Calculated properties

compound & system & theory & remark & result \\
\hline
clean TiN(100) surface & reaction MoO2Cl2 → MoO2Cl* + Cl* at a full inhibitor layer of 1,3-dimethylimidazol-2-ylidene (bound by IMe → C5H7N2* + ½ H2; 3.4 per nm²), less one molecule per cell,, 1.78 nm² cell & r2SCAN+rVV10 & not checked against measurements; its electronic state is in doubt & transition-state level, with the zero of energy at the separated reactants -3.84 eV; activation barrier relative to the adsorbed state 0.94 eV; increase in TS energy caused by the inhibitor, relative to the uninhibited surface, each at its best site 0.12 eV; reaction energy from the separated reactants to the adsorbed products -4.04 eV \\
non-crystalline HfO₂ with 6.7 surface OH groups per square nanometer & reaction O-H* + Hf(MeCp)2Me(OMe) → O-Hf(MeCp)2(OMe)* + CH4 (Hf(MeCp)2Me(OMe) = methoxo(methyl)bis(methylcyclopentadienyl)hafnium) at a full inhibitor layer of butanethiol (bound by BuSH + OH* → C4H9S* + H2O; 3.3 per nm²), 1.19 nm² cell & ωB97M-V//r2SCAN+rVV10 & not checked against measurements; a surface atom is drawn up, over an unknown barrier; an unconfirmed saddle; one patch of a glass that a learned potential made & transition-state level, with the zero of energy at the separated reactants 1.56 eV; activation barrier relative to the adsorbed state 2.81 eV; increase in TS energy caused by the inhibitor, relative to the uninhibited surface, each at its best site 2.05 eV \\
amorphous Si₃N₄, surface groups: 4.3 NH₂/nm² + 4.3 NH/nm² & reaction Mo(cht)(CO)3 → Mo(cht)(CO)2* + CO (Mo(cht)(CO)3 = tricarbonyl(cycloheptatriene)molybdenum) at a full inhibitor layer of acetic acid (bound by AcOH + NH2* → C2H3O2* + NH3; 4.3 per nm²), less one molecule per cell,, 1.16 nm² cell & rev-vdW-DF2//r2SCAN+rVV10 & not checked against measurements; its edge-sharing tetrahedra may be unusually reactive; one patch of a glass that a learned potential made; the slab has a lower form & transition-state level, with the zero of energy at the separated reactants 1.07 eV; activation barrier relative to the adsorbed state 1.81 eV; increase in TS energy caused by the inhibitor, relative to the uninhibited surface, each at its best site 0.34 eV; reaction energy from the separated reactants to the adsorbed products 0.92 eV; net reaction energy with reactants and products at infinite separation 1.10 eV \\
amorphous SiO2 with 4.1 OH per nm² & reaction [C2H3O2]* + CoCp2 → C5H5* + [C2H3O2]Co(C5H5) (CoCp2 = bis(cyclopentadienyl)cobalt) at a full inhibitor layer of acetic acid (bound by AcOH + OH* → C2H3O2* + H2O; 3.4 per nm²), less one molecule per cell,, 1.45 nm² cell & optB88-vdW//r2SCAN+rVV10 & not checked against measurements; a higher saddle may lie on the way; from a constrained structure, not a true saddle; one patch of a glass that a learned potential made; the slab has a lower form & transition-state level, with the zero of energy at the separated reactants 1.18 eV; activation barrier relative to the adsorbed state 2.02 eV \\
clean Ru(0001) & reaction [C2H3O2]* + Ru(PhEt)(Et-chd) → [C2H3O2]Ru(PhEt)* + Et-chd (Ru(PhEt)(Et-chd) = (1-ethyl-1,4-cyclohexadiene)(ethylbenzene)ruthenium) at a full inhibitor layer of acetic acid (bound by AcOH → C2H3O2* + ½ H2; 7.6 per nm²), less one molecule per cell,, 1.57 nm² cell & optB88-vdW//r2SCAN+rVV10 & not checked against measurements; from a constrained structure, not a true saddle & transition-state level, with the zero of energy at the separated reactants 1.68 eV; activation barrier relative to the adsorbed state 2.48 eV \\
non-crystalline Al₂O₃ with 7.2 surface OH groups per square nanometer & reaction O-H* + MoCl5 → O-MoCl4* + HCl at a full inhibitor layer of pyrrole (bound by pyrrole + OH* → C4H4N* + H2O; 2.7 per nm²), 1.11 nm² cell & rev-vdW-DF2//r2SCAN+rVV10 & not checked against measurements; from a constrained structure, not a true saddle; one patch of a glass that a learned potential made; the slab has a lower form; the true top may be higher & transition-state level, with the zero of energy at the separated reactants -0.85 eV; activation barrier relative to the adsorbed state 0.39 eV; increase in TS energy caused by the inhibitor, relative to the uninhibited surface, each at its best site 0.17 eV \\
clean Cu(111) & reaction Ru(EtCp)2 → C14H17Ru* + H* (by C-H scission; Ru(EtCp)2 = bis(ethylcyclopentadienyl)ruthenium) at a full inhibitor layer of trichloro(propyl)silane (bound by Si(nPr)Cl3 → SiC3H7Cl2* + Cl*; 2.0 per nm²), 1.48 nm² cell & r2SCAN+rVV10 & not checked against measurements; an unconfirmed saddle; the inhibitors move aside, over an unknown barrier & transition-state level, with the zero of energy at the separated reactants 0.65 eV; activation barrier relative to the adsorbed state 1.50 eV; increase in TS energy caused by the inhibitor, relative to the uninhibited surface, each at its best site 0.69 eV \\
clean Mo(110) & reaction [C2H5O]* + Mo(CO)6 → [C2H5O]Mo(CO)5* + CO at a full inhibitor layer of ethanol (bound by EtOH → C2H5O* + ½ H2; 5.9 per nm²), 1.54 nm² cell & r2SCAN+rVV10 & not checked against measurements; the top may be a constrained point on the way into the layer & transition-state level, with the zero of energy at the separated reactants 1.37 eV \\
clean W(110) & reaction [C2H5O]* + HfCp2Me2 → Me* + [C2H5O]Hf(C5H5)2Me (HfCp2Me2 = bis(cyclopentadienyl)dimethylhafnium) at a full inhibitor layer of ethanol (bound by EtOH → C2H5O* + ½ H2; 6.7 per nm²), less one molecule per cell,, 1.48 nm² cell & optB88-vdW//r2SCAN+rVV10 & not checked against measurements; a higher saddle may lie on the way; an inhibitor lifts off the surface, over an unknown barrier; includes a rearrangement of the surface; the reference layer relaxed to a lower form; the top may be a constrained point on the way into the layer & transition-state level, with the zero of energy at the separated reactants 1.68 eV \\
amorphous Si₂N₂O surface terminated with 1.7 NH₂, 3.4 OH and 3.4 NH groups per nm² & reaction O-H* + Ru(tmm)(CO)3 → O-Ru(CO)3(tmm·H)* (Ru(tmm)(CO)3 = tricarbonyl(trimethylenemethane)ruthenium) at a full inhibitor layer of (dimethylamino)trimethylsilane (bound by SiMe3(NMe2) + H* → SiC3H9* + C2H7N; 2.5 per nm²), 1.18 nm² cell & optB88-vdW//r2SCAN+rVV10 & not checked against measurements; from a constrained structure, not a true saddle; its edge-sharing tetrahedra may be unusually reactive; one patch of a glass that a learned potential made; the slab has a lower form & transition-state level, with the zero of energy at the separated reactants 3.25 eV; activation barrier relative to the adsorbed state 3.86 eV; increase in TS energy caused by the inhibitor, relative to the uninhibited surface, each at its best site 3.14 eV \\
Si₅₂N₅₆H₁₆ supercell representing Si-rich amorphous SiN:H with 13 at% H & reaction Si-N + H2O → Si-OH + H-N of one molecule with one Si-N bond, at one 1.75 Å bond picked as typical, with the attacked Si bonded to 1 H and 3 N, and the leaving N to 3 Si at angles of 108° and 125° to the bond & PBE0-D3(BJ) on r2SCAN+rVV10 geometries & barely checked against measurements; the glass is a bond-switching model; probably about 0.2 eV too low, to judge by coupled cluster on molecules; the attacked bond doesn't fully break & energy of the transition state with respect to the separated reactants (free molecule and glass) 1.32 eV \\
H-covered 4H-SiC(11-20) & reaction SiH2(g) + H* → SiH3* (insertion in a surface bond) at a surface Si atom, 1.07 nm² cell & ωB97M-V//r2SCAN+rVV10 & not checked against measurements; a structure isn't fully relaxed & ΔE‡ measured from the infinitely separated reactants -0.68 eV \\
p-OSG (SiCOH) with 2 CH3 per 3 Si (cell composition Si₂₇C₁₈O₄₅H₅₄) & reaction Si-CH3 + NH3 → Si-NH2 + CH4 of one molecule with one Si-CH3 bond, at one 1.84 Å bond picked as typical, with the attacked Si bonded to 3 O and 1 C, and the leaving C to 3 H and 1 Si at angles of 109°, 111° and 112° to the bond & r2SCAN+rVV10 & barely checked against measurements; the glass is a bond-switching model; probably about 0.2 eV too low, to judge by coupled cluster on molecules & energy of the transition state with respect to the separated reactants (free molecule and glass) 2.21 eV; energy barrier relative to the most stable pre-reaction complex at the bond 2.60 eV \\
non-crystalline Ta₂O₅ with 4.7 surface OH groups per square nanometer & reaction O-[C5H13O2Si]* + Hf(NMe2)4 → O-Hf(NMe2)3* + [C5H13O2Si]NMe2 (Hf(NMe2)4 = tetrakis(dimethylamido)hafnium) at a full inhibitor layer of trimethoxy(propyl)silane (bound by Si(nPr)(OMe)3 + H* → SiC5H13O2* + CH4O; 1.6 per nm²), less one molecule per cell,, 1.27 nm² cell & HSE06-D3(BJ)//r2SCAN+rVV10 & not checked against measurements; from a constrained structure, not a true saddle; one patch of a glass that a learned potential made; other bonds change too; the slab has a lower form & transition-state level, with the zero of energy at the separated reactants 0.46 eV \\
hydrogenated amorphous silicon carbonitride (SiCN:H) with 39% H (modelled as Si36N22C28H54) & reaction Si-H + HCl → Si-Cl + H2 of one molecule with one Si-H bond, at one 1.49 Å bond picked for a low transition state, with the attacked Si bonded to 1 H, 1 N and 2 C, and the leaving H to 1 Si & r2SCAN on r2SCAN+rVV10 geometries & barely checked against measurements; the glass is a bond-switching model; probably about 0.2 eV too low, to judge by coupled cluster on molecules & energy of the transition state with respect to the separated reactants (free molecule and glass) 0.97 eV; energy barrier relative to the most stable pre-reaction complex at the bond 1.15 eV \\
non-crystalline TiO₂ with 4.1 surface OH groups per square nanometer & reaction O-H* + MoO2Cl2 → O-MoO2Cl* + HCl at a full inhibitor layer of 3-hexyne (bound by hexyne + H* → C6H11*; 2.7 per nm²), 1.46 nm² cell & r2SCAN+rVV10 & not checked against measurements; an unconfirmed saddle; one patch of a glass that a learned potential made & transition-state level, with the zero of energy at the separated reactants -0.48 eV; activation barrier relative to the adsorbed state 0.28 eV; increase in TS energy caused by the inhibitor, relative to the uninhibited surface, each at its best site 0.39 eV \\